[r²SCAN] HfRhAl (P6̄2m, #189): magnitude of C_Q(Al) = 3.23 MHz, position of the highest-frequency peak in the aluminum NQR spectrum = 0.959 MHz
[r2SCAN+U] HfTiF₆ (R3̄m, #166): magnitude of C_Q(Ti) = 32.5 MHz, position of the highest-frequency peak in the titanium NQR spectrum = 6.96 MHz, principal EFG component V_zz at the F site = 6.24 ×10²¹ V/m², F quadrupolar asymmetry parameter η_Q = 0.12